Calculated properties

crystal & space group & method & result \\
\hline
SnNbGe2 & P3m1 & PET-OMAD-S (machine-learned potential) & GH 5.76 GPa; Hill Young's modulus EH 16.74 GPa; elastic stiffness constant C11 61.00 GPa; elastic stiffness constant C12 47.36 GPa; elastic stiffness constant C13 65.29 GPa; elastic stiffness constant C33 119.0 GPa \\
zincblende Si0.5Ge0.5 & - & SevenNet-l3i5 (machine-learned potential) & GH 39.86 GPa; Hill Young's modulus EH 102.4 GPa; relative total energy (Imm2 phase taken as zero) 21.92 meV atom⁻¹; Poisson's ratio from the Hill-averaged bulk and shear moduli 0.284; Vickers hardness HV from an empirical formula 6.019 GPa; polycrystalline longitudinal sound velocity 5.882 km/s \\
antiperovskite GaMn3C & Pm-3m, #221 & PET-OMat-S (machine-learned potential) & GH 82.17 GPa; Hill Young's modulus EH 209.6 GPa; elastic stiffness constant C11 318.9 GPa; elastic stiffness constant C12 73.67 GPa; elastic stiffness constant C44 62.53 GPa; Poisson's ratio from the Hill-averaged bulk and shear moduli 0.275 \\
trigonal HgCd2S2Se & P3m1, #156 & MACE-MPA-0 (machine-learned potential) & GH 12.85 GPa; Hill Young's modulus EH 35.25 GPa; elastic stiffness constant C11 68.08 GPa; elastic stiffness constant C12 36.22 GPa; elastic stiffness constant C13 32.32 GPa; elastic stiffness constant C33 73.30 GPa \\
tetragonal LuSiGeTaO8 & I-4m2, #119 & SevenNet-0 (machine-learned potential) & GH 78.53 GPa; Hill Young's modulus EH 207.4 GPa; elastic stiffness constant C11 345.9 GPa; elastic stiffness constant C12 66.45 GPa; elastic stiffness constant C13 125.9 GPa; elastic stiffness constant C33 430.2 GPa \\
trigonal SnAlSrH & P3m1, #156 & PET-OMAD-S (machine-learned potential) & GH 28.93 GPa; Hill Young's modulus EH 70.57 GPa; elastic stiffness constant C11 104.8 GPa; elastic stiffness constant C12 31.59 GPa; elastic stiffness constant C13 23.55 GPa; elastic stiffness constant C33 45.23 GPa \\
rhombohedral AlB4P5 & R3m, #160 & PET-MAD-S 1.6 (machine-learned potential) & GH 107.1 GPa; Hill Young's modulus EH 256.2 GPa; elastic stiffness constant C11 284.7 GPa; elastic stiffness constant C12 51.08 GPa; elastic stiffness constant C13 62.26 GPa; elastic stiffness constant C33 352.2 GPa \\
tetragonal Al2FeMn & P4/mmm, #123 & PET-OMat-S (machine-learned potential) & GH 44.20 GPa; Hill Young's modulus EH 120.1 GPa; elastic stiffness constant C11 279.6 GPa; elastic stiffness constant C12 58.71 GPa; elastic stiffness constant C13 139.8 GPa; elastic stiffness constant C33 132.7 GPa \\